Computed values

Co3MnScSi (P3m1) by r2SCAN => net moment 0.83 μB per atom
Sn2Au2Ba (P4/nmm) by r2SCAN => net moment 0.00 μB per atom
AlPS4 (I222) by rev-vdW-DF2 => net moment 0.00 μB per atom
LiGeON (Pca2_1) by PBE0 => net moment 0.00 μB per atom
Y3Co2Ge3 (Cmcm) by r2SCAN => net moment 0.00 μB per atom
CuAlGeSe4 (I-4) by r2SCAN+rVV10 => net moment 0.00 μB per atom
PbGe4SiTe6 (P3m1) by r2SCAN+rVV10 => net moment 0.00 μB per atom
TiLiN3 (C2/m) by r2SCAN+D4 => net moment 0.00 μB per atom